{"formula": "Cu3ZnF7", "sg": "R3m, rhombohedral", "xc": "r²SCAN", "net spin moment [Bohr magnetons per atom]": 0.18}